Calculated properties

HSE06 predicts that K3CuF7 (P4/mbm) has a maximum absolute site-projected moment within Cu spheres of 0.56 μ_B and a maximum absolute site-projected moment within F spheres of 0.13 μ_B.